DFT results

| Crystal | Space group | Theory | Remark | Alloy formation enthalpy from the Cm parent compounds NbPt₂Se₃Te₃ and NbPt₂S₃Te₃ [meV/atom] |
|---|---|---|---|---|
| NbPt₂S₂SeTe₃ | Cm, No. 8 | PET-OMAD-S (machine-learned potential) | doubtful: it includes the strain energy of another functional's geometry | -6.800 |